First-principles data

formula	symmetry	functional	electron–phonon contribution to dE_g/dT near 300 K (lattice held fixed) [meV/K]	electronic dielectric constant calculated with PBEsol	ε_0 (PBEsol)	⟨ħω⟩ of the polar modes (PBEsol) [meV]
Zn₂GeS₄	I4̄2m	DFT (PBEsol)	-0.691	6.10	9.1	36